interstitial oxygen near the interface between amorphous HfO<sub>2</sub> and the underlying amorphous InGaZnO<sub>4</sub>, 3.2 Å into the amorphous HfO2 from interface 2, bonded to 1 Hf + 1 O at charge +2, bonded to 1 Ga + 2 In + 1 Zn at charge -2, Fermi level at the VBM of amorphous InGaZnO4, against O2 molecules by HISS (remark: one site in one model; the defect moves or rebonds away from this site; its depth differs with its charge; not checked against measurements) -> formation energy (charge -1) 4.11 eV